Calculated properties

α-Al2O3, Pt interstitial defect, charge -1, spin 1/2, about C1 symmetry, nucleus: Al with 5 O at 1.79 to 2.07 Å, 2.31 Å from the atom with the most spin by r²SCAN on HSE06 geometries (remark: this charge is never the stable one) => ²⁷Al C_Q -11.4 MHz, net spin within the atom's Voronoi cell 0.047 electrons
amorphous In2O3, In atom (bonded to 6 O; 3.68 Å from the defect) at an O vacancy with one H 2.1 Å away (charge -1; as H on metal; the missing O was bonded to 3 In; the metals nearest to the vacant site are In at 1.6 Å, In at 1.8 Å, In at 2.1 Å, In at 3.6 Å and In at 3.8 Å) by HSE06 on r²SCAN geometries (remark: such values missed their lab check, which had only other elements; a learned potential made the glass; it may ionize in a larger cell; metals trap two of the electrons, and in HSE06 such forms are almost never as stable as charge +1) => ¹¹⁵In quadrupolar coupling constant C_Q 169 MHz
one Ca atom on free-standing monolayer 1H-MoS2 with Re in place of one Mo, where it lands by r²SCAN+rVV10 (remark: this method missed its lab check) => vertical distance from the sheet midplane 3.32 Å
P-4m2 phase of GaAlAs2 in which silicon substitutes for 12.5% of the gallium atoms (1.4×10²¹ dopants per cm³), ordered alloy, neutral dopants in a periodic supercell, undoped r2SCAN lattice parameters, without SOC by LAK on r²SCAN geometries (remark: not checked against measurements) => conduction band edge shift ΔE_c on doping (lowest split level) -0.309 eV, spectral weight of the lowest level of the split conduction band edge 46 %, E(2nd-lowest split CBM level, doped) − E_CBM(undoped) -0.104 eV, fraction of conduction-band-edge spectral weight in the second lowest of the split levels 48 %
amorphous indium gallium zinc oxide with an atomic ratio of In:Ga:Zn = 1:3:6, Zn atom (with a share of the trapped electrons; neighbours O at 1.95, 2.15 and 2.17 Å; nearest metal Zn at 2.40 Å; 1.77 Å from the defect) at an O vacancy holding one H (charge -1; as H on metal; the missing O was bonded to 4 Zn; nearest metals Zn at 1.6 Å, Zn at 1.8 Å, Zn at 1.8 Å, Zn at 2.3 Å and Zn at 3.1 Å) by HSE06 ΔSCF on r²SCAN geometries (remark: not checked against measurements; a learned potential made the glass; metals trap two of the electrons, and in HSE06 such forms are almost never as stable as charge +1; without the cell's charged background, about 0.2 eV higher per unit of positive charge) => ΔE_B(Zn 2p) with respect to the pristine-film Zn average 0.12 eV
the reaction CH3C(CH3)NCCH3* → CH3C(CH3)N* + CH3C* on Al-terminated Ni2Al3(10-11) by RPBE//rev-vdW-DF2 => activation energy (E_a) relative to the adsorbed reactant state 1.14 eV
Rh(111) (clean), band of the C-H stretch of CH bonded to two C and Co (5 modes per cell) at the reacting site after the step CoCp(CO)2 → Co(C5H5)(CO)* + CO*, 1.0 nm² per periodic cell by PBEsol (remark: the product may have lower forms) => mean length of the bonds involved in the stretch 1.091 Å
HfO2 (space group Pca2_1, No. 29), Ti substituting for Hf, charge -1, spin 1/2, about C1 symmetry, nucleus: O with 2 Hf at 2.02 to 2.10 Å and 1 Ti at 2.10 Å, 2.1 Å from the atom with the most spin by r²SCAN on HSE06 geometries (remark: the electron may be partly the host's own; in a test radical the isotropic part was over 25% off the all-electron value) => ¹⁷O A_iso 1.82 MHz, A_dip(¹⁷O) (A∥ = A_iso + 2A_dip) -1.47 MHz
ZB ZnO containing 4.17% lithium and 4.17% scandium (cation basis), zero stress, one Zn44Li2Sc2O48 special quasirandom structure (SQS) by r²SCAN+rVV10 => cell volume normalized per cation site 23.46 Å^3
BAs (F-43m) with Be on 1.56% of the B sites (5.7×10²⁰ cm⁻³), periodic array of neutral dopants, at the undoped r2SCAN lattice, no spin-orbit coupling by HSE06 on r²SCAN geometries (remark: not checked against measurements) => VBM energy of the doped crystal relative to the pristine VBM, after alignment at the host cores 0.107 eV, valence-band-edge spectral weight after doping 96 %, Be character of the VBM 1.6 %, conduction-band shift ΔE_c relative to the undoped crystal, aligned at the host cores 0.039 eV, CBM spectral weight 99 %, Be contribution to the conduction band minimum 0.4 %
gaseous W(CO)4(SMe2), name: tetracarbonyl(dimethyl sulfide)tungsten by G0W0@ωB97X-D3(BJ)//ωB97X-D3(BJ) (remark: not checked against measurements) => electron binding energy of occupied level 19, numbered downward from the highest with degenerate levels taken together 18.2 eV, electron binding energy of occupied level 20, numbered downward from the highest with degenerate levels taken together 18.6 eV, electron binding energy of occupied level 21, numbered downward from the highest with degenerate levels taken together 20.8 eV, electron binding energy of occupied level 22, numbered downward from the highest with degenerate levels taken together 23.8 eV, electron binding energy of occupied level 23, numbered downward from the highest with degenerate levels taken together 26.2 eV, electron binding energy of occupied level 24, numbered downward from the highest with degenerate levels taken together 33.1 eV
reaction MoOCl4* → MoOCl3* + Cl* on Si-terminated tetragonal MoSi2(112) precovered with 6.5 CH3 per nm², slab cell with a surface area of 1.24 nm² by harmonic transition-state theory on r²SCAN+rVV10//rev-vdW-DF2 (remark: the same calculation in rev-vdW-DF2 missed its lab check on clean surfaces' barriers; the layer has a lower arrangement that the search missed; the barrier may be too high, as the path starts above the reactants' lowest state; the surface itself rearranges; the layer rearranges into a higher form than its reference, and a lower one may exist; may include a further rebuilding of the surface; any barrier to entering the layer is left out; may be too fast, as any rise to the separated fragments isn't counted) => log₁₀ of the reaction probability per gas-surface collision at 300 °C, without blocking by the layer 0.0